DFT results

## monoclinic LuYTa2O8 (No. 3)
DFT (PBE) results
formation energy: -3.25 eV per atom

## trigonal CdMgSSe (No. 156), +0.5% [1-100] uniaxial strain
CHGNet 0.3.0 (machine-learned potential) results
energy relative to the unstrained cell: 0.027 meV/atom
uniaxial stress, positive in tension: 0.066 GPa